Simulation summary

gallium(III) nitride, Ga-site Be complexed with N-site P (BeGa–PN), charge 0, spin 1/2, about Cs symmetry, nucleus: Be with 3 N at 1.73 to 1.74 Å and 1 P at 2.25 Å, part of the defect, 2.25 Å from the atom with the most spin
functional: HSE06
PAW-sphere p spin population of the atom: 0.019 electrons

α-aluminium oxide, Al-site Si complexed with Al-site Zn (SiAl–ZnAl), charge +1, spin 1/2, about C1 symmetry, nucleus: O with 3 Al at 1.87 to 1.95 Å and 1 Zn at 1.92 Å, 3.91 Å from the atom with the most spin
functional: HSE06
PAW-sphere p spin population of the atom: 0.154 electrons

monoclinic gallia, Ga-site Be complexed with Ga-site In (BeGa–InGa), charge 0, spin 1/2, on the Ga site with 4 O at a mean 1.84 Å and the Ga site with 6 O at a mean 2.00 Å, about C1 symmetry, nucleus: O with 1 Be at 1.84 Å, 1 Ga at 2.10 Å and 1 In at 2.22 Å, with the most spin
functional: HSE06
PAW-sphere p spin population of the atom: 0.707 electrons

magnesia, Mg-site Ga complexed with Mg-site Ti (GaMg–TiMg), charge 0, spin 1/2, about C2v symmetry, nucleus: O with 5 Mg at 2.01 to 2.16 Å and 1 Ga at 2.24 Å, 3.5 Å from the atom with the most spin, mean of 2 alike
functional: HSE06
remark: this charge is never the stable one
PAW-sphere p spin population of the atom: -0.005 electrons

monoclinic hafnium dioxide [P21/c], Hf-site Lu complexed with interstitial Cu (Lu_Hf–Cu_i), charge -1, spin 1/2, about C1 symmetry, nucleus: O with 4 Hf at 2.11 to 2.30 Å, 2.87 Å from the atom with the most spin
functional: HSE06
remark: this charge is never the stable one
PAW-sphere p spin population of the atom: 0.032 electrons

aluminium nitride, Al-site Ca complexed with Al-site Li (CaAl–LiAl), charge -2, spin 1/2, about Cs symmetry, nucleus: N with 4 Al at 1.86 to 1.92 Å, 2.81 Å from the atom with the most spin, mean of 2 alike
functional: HSE06
PAW-sphere p spin population of the atom: 0.023 electrons